DFT results

α-cristobalite SiO₂(101) slab bearing 4.9 single silanols (≡Si-OH) per square nanometer of surface, band of the torsion of OH bonded to Si (one mode per cell) at the reacting site after the step O-HfCl3* + NH3 → O-HfCl2(NH2)* + HCl (earlier: HfCl4 binds at O-H and loses Cl as HCl), computational cell 1.6 nm² in area by r²SCAN+rVV10 (remark: not checked against measurements; the product may have lower forms) → out-of-plane IR intensity per cell 0.3 km/mol
the reaction Ru(Me-amd)(CO)2* → Ru(Me-amd)(CO)* + CO* on Ru(10-11), Me-amd: N,N'-dimethylacetamidinate by harmonic transition-state theory on rev-vdW-DF2 (remark: this method missed its lab check on barriers) → log10(k_1/s⁻¹), forward step, T = 200 °C 9.1, log10(k_1/s⁻¹), forward step, T = 300 °C 9.9, log10(k_1/s⁻¹), forward step, T = 400 °C 10.4